Calculated properties

Within r²SCAN+D3(BJ), a vanadium substitutional on Hf (next to 4 S and 2 Se) in Hf3ZrS5Se3 (space group Cm) (1 in every 6 substituted) is found to have a net spin magnetization integrated over the cell of 1 μ_B and a maximum spin magnetic moment on a single atom of 1.268 μ_B. A neutral missing Ga atom (VGa) in GaAlO3 (space group R32) (40-site supercell) was studied in BLYP, where its net spin magnetization integrated over the cell equals 3 μ_B and its maximum spin magnetic moment on a single atom equals 0.468 μ_B. An Y substitutional on Ba (YBa) in BaSrF4 (space group R-3m) (1 in every 4 substituted) was studied in optB88-vdW (remark: doubtful), where its net spin magnetization integrated over the cell equals 0.111 μ_B and its maximum spin magnetic moment on a single atom equals 0.010 μ_B. An As substitutional on S (AsS) (3-fold site) in a sheet of Bi4S3Te3 (1 in every 6 substituted) was studied in DFT-LDA (remark: doubtful: the moment doesn't fit the electron count, so bands are partly filled on this k-mesh), where its net spin magnetization integrated over the cell equals 0.781 μ_B and its maximum spin magnetic moment on a single atom equals 0.099 μ_B. Within r2SCAN meta-GGA, a Zn substitutional on In (ZnIn) (4-fold site) in In2GaAlO6 (space group Cm) (1 in every 6 substituted) is found to have a net spin magnetization integrated over the cell of 1 μ_B and a maximum spin magnetic moment on a single atom of 0.138 μ_B. Within GGA-PBE, a Cu substitutional on Be (CuBe) in BeZnO2 (space group P3m1) (1 in every 9 substituted) is found to have a net spin magnetization integrated over the cell of 1 μ_B and a maximum spin magnetic moment on a single atom of 0.550 μ_B. Within r2SCAN meta-GGA, a neutral Na-on-W antisite (NaW) in Na2WO4 (space group Fd-3m) (56-site supercell) is found to have a net spin magnetization integrated over the cell of 5 μ_B and a maximum spin magnetic moment on a single atom of 1.065 μ_B. Within PBEsol+D3, a neutral Ga vacancy (next to 1 Ga and 3 Se) in InGa3Se3S (space group P3m1) (32-atom cell) (remark: doubtful) is found to have a net spin magnetization integrated over the cell of 0.319 μ_B and a maximum spin magnetic moment on a single atom of 0.041 μ_B. Within GGA-PBEsol, a neutral C vacancy (next to 4 C) in SiC3 (space group R3m) (under -0.75% of biaxial strain in the (0001) plane ({111} on the underlying cubic axes), 28-atom cell) is found to have a net spin magnetization integrated over the cell of 2 μ_B and a maximum spin magnetic moment on a single atom of 0.176 μ_B. A Sb substitutional on Bi (SbBi) in MnBi (space group P63/mmc) (dopant: Sb, 25%) was studied in r2SCAN meta-GGA, where its net spin magnetization integrated over the cell equals 15.53 μ_B and its maximum spin magnetic moment on a single atom equals 4.015 μ_B. A neutral Zn vacancy (site 2 of 3) in 6H-ZnS (space group P63mc) (36-atom cell) was studied in DFT-LDA (remark: doubtful), where its net spin magnetization integrated over the cell equals 0.111 μ_B and its maximum spin magnetic moment on a single atom equals 0.016 μ_B. Within GGA-PBE, a neutral interstitial H atom (H_i) in Mn5O8 (space group C2/m) (26-site supercell) (remark: doubtful: the moment doesn't fit the electron count, so bands are partly filled on this k-mesh) is found to have a net spin magnetization integrated over the cell of 1.149 μ_B and a maximum spin magnetic moment on a single atom of 3.618 μ_B. Within GGA-PBEsol, a Ba substitutional on K (BaK) in perovskite KTaO3 (dopant: Ba, 25%) (remark: doubtful) is found to have a net spin magnetization integrated over the cell of 0.250 μ_B and a maximum spin magnetic moment on a single atom of 0.025 μ_B. A neutral missing Rb atom (VRb) in antifluorite Rb2Te (24-site supercell) was studied in PBE+D3(BJ), where its net spin magnetization integrated over the cell equals 0.999 μ_B and its maximum spin magnetic moment on a single atom equals 0.089 μ_B. A neutral missing N atom (VN) (site 1 of 2) in β-Si3N4 (28-site supercell) was studied in DFT-LDA, where its net spin magnetization integrated over the cell equals 1 μ_B and its maximum spin magnetic moment on a single atom equals 0.106 μ_B. A neutral Te-on-Bi antisite (TeBi) (site 2 of 3) in a sheet of Bi3SbSe2Te4 (20-site supercell) was studied in GGA-PBE (remark: doubtful: the moment doesn't fit the electron count, so bands are partly filled on this k-mesh), where its net spin magnetization integrated over the cell equals 0.556 μ_B and its maximum spin magnetic moment on a single atom equals 0.088 μ_B. Within GGA-PBE, a neutral missing Au atom (VAu) (site 2 of 2) in Au2SnS3 (space group Cc) (36-site supercell) is found to have a net spin magnetization integrated over the cell of 1 μ_B and a maximum spin magnetic moment on a single atom of 0.201 μ_B. Within GGA-PBEsol, a neutral Li-on-Ta antisite in Li2TaNbO6 (space group R3) (40-atom cell) is found to have a net spin magnetization integrated over the cell of 4 μ_B and a maximum spin magnetic moment on a single atom of 0.777 μ_B. A Ga substitutional on Ge (GaGe) (site 2 of 2) in Zr3Ge3N8 (space group C2) (1 in every 6 substituted) was studied in r2SCAN meta-GGA, where its net spin magnetization integrated over the cell equals 1 μ_B and its maximum spin magnetic moment on a single atom equals 0.197 μ_B. An In substitutional on Zn (InZn) in KZnP (space group P63/mmc) ((0001)-oriented, in-plane biaxial strain of -1%, 1 of 8 sites doped) was studied in PBE0 (remark: doubtful), where its net spin magnetization integrated over the cell equals 0.000 μ_B and its maximum spin magnetic moment on a single atom equals 0.000 μ_B. A Mg substitutional on Sc (Mg_Sc) in ScVBr6 (space group P-31m) (1 in every 6 substituted) was studied in DFT-LDA, where its net spin magnetization integrated over the cell equals 11 μ_B and its maximum spin magnetic moment on a single atom equals 1.729 μ_B. Within r2SCAN meta-GGA, a Ti substitutional on Ta (TiTa) (site 2 of 2) in NaLiTa2O6 (space group R3) (1 in every 8 substituted) (remark: doubtful) is found to have a net spin magnetization integrated over the cell of 1 μ_B. Within GGA-PBEsol, O substituting for F in CrF2 (space group P21/c) (under -1.2% of biaxial strain in the (100) plane, 4.17% O) is found to have a net spin magnetization integrated over the cell of 47 μ_B and a maximum spin magnetic moment on a single atom of 3.028 μ_B. Within DFT-LDA, As substituting for Si (next to 4 Si) in GeSi2 (space group P3m1) (1 in 16) (remark: doubtful: the moment doesn't fit the electron count, so bands are partly filled on this k-mesh) is found to have a net spin magnetization integrated over the cell of 0.526 μ_B and a maximum spin magnetic moment on a single atom of 0.024 μ_B.